At the HSE06 level, TaPdNi2 in P4/mmm shows a density of electronic states g(E) within roughly 0.2 eV on either side of the Fermi level of 0.817 states/eV per atom and a Fermi-surface average of v_F of 3.068 10⁵ m/s.